First-principles data

With DFT (PBEsol), we obtain for the (11-20) surface of WMoAl2N4 in P3m1 (6.0 Å film) an IP of 4.10 eV.

With optB88-vdW, we obtain for scandium-site bismuth (next to 3 Sb, 2 Sc and 3 Te) in Sc10Sb3Te3 in No. 189 (on 1 of 20 sublattice sites) (remark: doubtful: it includes the strain energy of another functional's geometry) a ΔE_sub of 1.98 eV.

With DFT (PBEsol), we obtain for the (0001) face of CdSb2 in No. 164 (5.5 Å thick) (remark: doubtful) a N(E) within ~0.2 eV of E_F of 0.816 states/eV per atom.

With r2SCAN meta-GGA, we obtain for a neutral vacant silicon site in CeRuSiH in No. 129 (calculated in a cell of 32 atoms) a N(E) within ~0.4 eV of E_F of 0.977 states/eV per atom, an electron spin polarization in an energy window around E_F of 51.40 %, a total spin magnetic moment of the cell of 5.962 Bohr magnetons and a maximum site-projected spin moment of 0.766 Bohr magnetons.

Calculations on Ga9NAs8 in No. 157 with M05 yield a calculated max. energy gap near E_F of 1.254 eV and a calculated E_gap (HOMO-LUMO) of 1.254 eV.

Calculations on the (110) surface of CuGaGe in F-43m (6.1 Å film) with HISS+SOC yield a N(E) within ~0.2 eV of E_F of 0.438 states/eV per atom.

With r2SCAN+D3(BJ), we obtain for CdZn2Se3 in Cc a calculated max. energy gap near E_F of 1.506 eV and a calculated E_gap (HOMO-LUMO) of 1.506 eV.

Calculations on a (100) film of SrZn2As2 (about 8 Å thick (on the ordered crystal's own axes)) with HSE06 hybrid DFT (remark: doubtful: this k-mesh is coarse for a metal) yield an IP of 3.93 eV.